First-principles data

Calculations on Zr3Pt2LiZn3 [P-62m] with OFR2 yield a calculated bandgap of 0.00 eV.

Calculations on Ti3Ir2NiZn3 [P-62m] with DFT-PBEsol yield a bulk modulus of 176 GPa.

Calculations on BiSb3O8 [C2] ((001) biaxial strain, ε = +2%) with DFT-r2SCAN yield a low-frequency dielectric constant of 21.6.

With WC, we obtain for Sr3OTe2 [P-3m1] a calculated lowest direct bandgap of 1.394 eV.

With DFT-r2SCAN, we obtain for W3Si4 [I4/mmm] a density of states within about 0.2 eV of the Fermi energy of 0.171 states/eV per atom.

Calculations on Cs2NaAlH6 [Fm-3m] with DFT-PBEsol yield an E_form of -0.29 eV/atom.

With MACE-MPA-0 (machine-learned potential), we obtain for IrGa2 [Immm] an E_form of -0.33 eV/atom.

Calculations on CsB2NbO6 [R-3m] with N12 yield a Debye temperature from elastic constants of 383.0 K.

Calculations on PdAuZn [Cm] ((001) biaxial strain, ε = -1.5%) with PET-OMat-S (machine-learned potential) (remark: without LO-TO splitting) yield a highest optical phonon frequency at Γ of 185 cm-1.

Calculations on TlGa2Al3As6 [P3m1] with SOGGA (remark: doubtful: the gap is so narrow that the bands may be crossed or inverted) yield a calculated lowest direct bandgap of 0.048 eV.

Calculations on TiTaCd2 [P4/mmm] with DFT-PBEsol yield a bulk modulus of 116 GPa.

With rVV10, we obtain for Sn3STe3Se2 [P1] a crystal density of 5.896 g/cm3, an average nearest-neighbor distance of 2.829 Å, a lattice constant a of 7.033 Å, a unit-cell parameter b of 7.153 Å, a length of lattice vector c of 7.175 Å and a mean bond length at the Se site for 3-fold coordination of 2.860 Å.

With DFT-PBEsol, we obtain for BeCd4S2Se3 [R3m] a hole effective mass mh* harmonically averaged over directions of 0.258 m0.

With DFT-r2SCAN, we obtain for BeZnCd2SeTe3 [Amm2] a crystal density of 5.531 g/cm3, an average nearest-neighbor distance of 2.527 Å, a lattice constant a of 4.272 Å, a unit-cell parameter b of 8.594 Å, a length of lattice vector c of 12.45 Å and a mean bond length at the Zn site for 4-fold coordination of 2.588 Å.

Calculations on BeZn4S5 [I-4m2] with AM05 yield a hole effective mass mh* harmonically averaged over directions of 0.419 m0.

Calculations on ZrAgGa2 [P4/mmm] (under an applied pressure of 1.5 GPa) with SG4 yield an average volume per atom of 16.9 A^3/atom.